Calculated properties

crystal & space group & system & theory & result \\
\hline
hexagonal LaHfAu₂Ga₂ & #187 & - & SG4 & calculated band gap 0.00 eV \\
SrY3Co & R-3m & - & DFT (r2SCAN) & density of states within about 0.4 eV of the Fermi level 1.188 states/eV per atom \\
orthorhombic Y₂ScRh₃(010) surface & #65 & 14.1 Å film & DFT-PBEsol & surface energy 1.31 J/m² \\
hexagonal PtCu₃(0001) surface & #194 & 8.4 Å film & hybrid DFT (HSE06) & work function 4.95 eV \\